First-principles data

SCAN run on Mo5HfCN5 in P3m1 finished: density of states within about 0.4 eV of the Fermi energy = 0.398 states/eV per atom
GGA-PBE run on LiNa7B4O10 in P1, under biaxial strain of +2% in the (001) plane finished: mean atomic volume = 11.8 Å^3/atom
GGA-PBEsol run on Fe4Zn4CO in Pmmm finished: magnetization M = 0.97 μ_B/atom
GGA-PBE run on Cs2SbNbO6 in P4/mmm (remark: doubtful) finished: G_VRH = 93.06 GPa, Young's modulus E in the Hill approximation = 220.3 GPa, C11 = 240.3 GPa, C12 = 64.73 GPa, C13 = 55.09 GPa, C33 = 215.7 GPa
GGA-PBE run on PbSiGe2 in P-4m2 finished: bulk elastic modulus = 49 GPa
PET-OMat-S (machine-learned potential) run on Na2H2AsCl in Pm (remark: without LO-TO splitting) finished: highest Γ-point phonon frequency = 1913 1/cm
HSE run on Janus SnSSe in P3m1, under biaxial strain of -1% in the (0001) plane finished: computed E_g^dir = 2.024 eV
GGA-PBEsol run on AlGa2As2Sb in Imm2, under uniaxial strain of -1.5% in the [100] direction finished: E(ε) − E(0) = 1.835 meV atom⁻¹, uniaxial stress σ (positive in tension) = -1.536 GPa